DFT results

| compound | symmetry | system | method | remark | result |
|---|---|---|---|---|---|
| NaNdO₂(001) | I4₁/amd | film thickness 5.3 Å | GGA-PBEsol | - | N(E) within ~0.2 eV of EF 2.616 states/eV per atom; spin polarisation near the Fermi level 100 %; maximum site-projected spin moment 2.855 μB |
| Sr2InSn | P21/m | - | r2SCAN+SOC | - | N(E) within ~0.2 eV of EF 0.526 states/eV per atom |
| Sc4ZrNi5 | P4/mmm | (101) surface, 9.2 Å film | GGA-PBEsol | - | N(E) within ~0.2 eV of EF 0.843 states/eV per atom |
| Sc4PS4 | I4/m | (110) surface, 5.8 Å film | HSEsol | - | N(E) within ~0.2 eV of EF 0.420 states/eV per atom |
| Sc4InAl | - | (11-20) film, about 7 Å thick, with Cd for the outermost Al | GGA-PBEsol | - | N(E) within ~0.2 eV of EF 1.575 states/eV per atom |
| MgRuGa | Amm2 | - | r2SCAN meta-GGA | - | N(E) within ~0.2 eV of EF 0.339 states/eV per atom |
| In3Se2S2 | C2/m | (010) surface, 9.6 Å film | r2SCAN meta-GGA | - | N(E) within ~0.2 eV of EF 0.115 states/eV per atom |
| Ta₃C₂(10-11) | R-3c | film thickness 4.5 Å | MS-B86bl | - | N(E) within ~0.2 eV of EF 0.568 states/eV per atom |
| Zr2CoGa3 | - | (10-10) film, about 9 Å thick (on the ordered crystal's own axes) | HSE06 hybrid DFT | - | N(E) within ~0.2 eV of EF 0.597 states/eV per atom |
| Ta₄N₅ | I4/m | - | HSE06 hybrid DFT | - | N(E) within ~0.2 eV of EF 0.134 states/eV per atom |
| BaAgGaGe₂(100) | I-4m2 | film thickness 9.2 Å | TM | - | N(E) within ~0.2 eV of EF 0.415 states/eV per atom |
| AuAg₈(110) | I4/mmm | film thickness 6.1 Å | v2-sregTM | doubtful: the k-mesh, or the interpolation on it, may be too coarse | N(E) within ~0.2 eV of EF 0.339 states/eV per atom |
| Ti₆CoCu₅(001) | C2/m | film thickness 6.3 Å | DFT-LDA | - | N(E) within ~0.2 eV of EF 1.551 states/eV per atom; spin polarisation near the Fermi level 8.88 %; maximum site-projected spin moment 0.432 μB |
| Ag3Cu | - | (0001) film, about 9 Å thick | HSE06 hybrid DFT | - | N(E) within ~0.2 eV of EF 0.155 states/eV per atom |
| In₃NSb₂ | I-4m2 | - | HISS+SOC | - | N(E) within ~0.2 eV of EF 0.059 states/eV per atom |
| Pd₆Ag₂B(111) | Fm-3m | film thickness 4.6 Å | HSE12s | doubtful | N(E) within ~0.2 eV of EF 0.334 states/eV per atom |
| CaAu₂In₂(100) | I4/mmm | film thickness 4.3 Å | rMS-RPBEl | - | N(E) within ~0.2 eV of EF 0.614 states/eV per atom |
| Ti₃CN₂(100) | P4/nmm | film thickness 6.0 Å | GGA-PBEsol | - | N(E) within ~0.2 eV of EF 0.473 states/eV per atom |
| Cu₂Sb₂Se₅ | C2/m | 2D slab, layer count 1 | r2SCAN meta-GGA | - | N(E) within ~0.2 eV of EF 0.526 states/eV per atom |
| Ca₂Pd₃(110) | Cmce | film thickness 7.0 Å | MS-PBEl | - | N(E) within ~0.2 eV of EF 0.443 states/eV per atom |
| Heusler ScCu₂Ga(110) | Fm-3m | film thickness 6.5 Å | HISS | - | N(E) within ~0.2 eV of EF 0.317 states/eV per atom |
| Mg₂Co₃Ga | - | (10-10) surface slab, approximately 8 Å thick, indexed in the ordered unit cell, with Cu on the outermost Co sites | GGA-PBEsol | - | N(E) within ~0.2 eV of EF 0.846 states/eV per atom; spin polarisation near the Fermi level -37.63 %; maximum site-projected spin moment 1.348 μB |
| Ta₂Ni₃ | P4/nmm | - | DFT-LDA | - | N(E) within ~0.2 eV of EF 0.515 states/eV per atom |
| Hf₅CoZn₄(110) | P4/mmm | film thickness 6.8 Å | v2-sregTM | - | N(E) within ~0.2 eV of EF 0.952 states/eV per atom |
| Cu₂In₂Sb(110) | C2/m | film thickness 10.5 Å | GGA-PBEsol | - | N(E) within ~0.2 eV of EF 0.326 states/eV per atom |
| ScNb₂Si₂(100) | P4/mbm | film thickness 17.1 Å | r2SCAN+D3(BJ)-ATM | - | N(E) within ~0.2 eV of EF 0.626 states/eV per atom |
| Au₃Ag₄ | Immm | - | DFT-LDA | - | N(E) within ~0.2 eV of EF 0.259 states/eV per atom |
| Ti₃InS₆(11-20) | R-3 | film thickness 8.7 Å | GGA-PBEsol | doubtful | N(E) within ~0.2 eV of EF 0.400 states/eV per atom |
| WRh(100) | Pmma | film thickness 13.2 Å | r2SCAN meta-GGA | - | N(E) within ~0.2 eV of EF 0.708 states/eV per atom |
| Ti3Rh4Au | R-3m | (10-10) surface, 5.0 Å film | WC | - | N(E) within ~0.2 eV of EF 0.628 states/eV per atom |
| Ti₄GaGeN₂(11-20) | P-6m2 | film thickness 6.0 Å | vdW-DF3-opt1 | - | N(E) within ~0.2 eV of EF 0.638 states/eV per atom |
| RuNi₄Ga₅ | P4/mmm | - | r2SCAN-L | - | N(E) within ~0.2 eV of EF 0.477 states/eV per atom |